{"compound": "YGa6AlN8", "space_group": "P-42m, No. 111", "method": "DFT (PBEsol)", "remark": "without LO-TO splitting", "highest optical phonon frequency at Γ [1/cm]": 726}
{"compound": "Hf2NbZn", "space_group": "P4/mmm, No. 123", "method": "hybrid DFT (HSE06)", "average volume per atom [A^3/atom]": 19}
{"compound": "Zr2PbGeS6Se2", "space_group": "Cm, No. 8", "system": "1.5 GPa", "method": "vdW-DF2", "calculated energy gap [eV]": 0.5}
{"compound": "Mn2OsSi", "space_group": "Pmmm, No. 47", "method": "PBEsol+SOC", "remark": "doubtful", "net magnetization [μB/atom]": 0.5}
{"compound": "Ti2TaNbGe4As4", "space_group": "I4mm, No. 107", "method": "rev-vdW-DF2", "mean density of states in a window of roughly ±0.4 eV centred on E_F [states/eV per atom]": 0.312}
{"compound": "SnSi3", "space_group": "Cm, No. 8", "system": "biaxial ε_∥ = +3%, (001) plane", "method": "DFT (LDA)", "calculated minimum direct band gap [eV]": 0.449}
{"compound": "MgCdSSe", "space_group": "P6_3mc, No. 186", "method": "DFT (PBEsol)", "lowest zone-centre optic mode frequency (negative when imaginary) [1/cm]": 28.72, "average high-frequency dielectric constant": 5.617, "polarization-averaged long-wavelength refractive index": 2.370}
{"compound": "Ta3MoGeP3", "space_group": "Amm2", "method": "hybrid DFT (HSE06)", "remark": "doubtful: it includes the strain energy of another functional's geometry", "enthalpy of formation [eV atom⁻¹]": -0.8}
{"compound": "CsAg2ScP2O8", "space_group": "P-3m1, No. 164", "method": "DFT (r2SCAN)", "remark": "without LO-TO splitting", "highest optical phonon frequency at Γ [1/cm]": 1143}
{"compound": "GaAl3Sb3As", "space_group": "Pm, No. 6", "method": "PET-OMAD-S (machine-learned potential)", "bulk modulus [GPa]": 52}
{"compound": "cubic Cs2NaAlF6", "space_group": "Fm-3m, No. 225", "system": "biaxial ε_∥ = +2%, (001) plane", "method": "DFT (PBEsol)", "lowest zone-centre optic mode frequency (negative when imaginary) [1/cm]": 77.10}
{"compound": "TiPtSi", "space_group": "F-43m, No. 216", "system": "biaxial ε_∥ = -0.5%, (001) plane", "method": "PET-MAD-S 1.6 (machine-learned potential)", "energy relative to the unstrained structure [meV per atom]": 0.678, "mean biaxial stress (tension positive) [GPa]": -1.213}